Q: What does LDA give for bismuth incorporated on the antimony sublattice in Y₂SbTe (P4/mmm) (on 1 of 8 sublattice sites) (remark: doubtful)?
A: The density of states within about 0.4 eV of the Fermi level is 0.345 states/eV per atom.

Q: What does r2SCAN+SOC give for Nb₃Mo₃PbSi (R3)?
A: The density of states within about 0.4 eV of the Fermi level is 0.440 states/eV per atom.